DFT results

When polar orthorhombic (Pca21) ZrO2 with Lu on 6.25% of the cation sites and compensating vacancies on 1.56% of the O sites ((111) film, εxx = εyy = +2%, single SQS cell (Zr30Lu2O63)) is calculated with r2SCAN+rVV10, the mean Born effective charge of Lu is 3.87 e, the mean Born effective charge of Zr is 5.34 e and the mean Born effective charge of O is -2.67 e.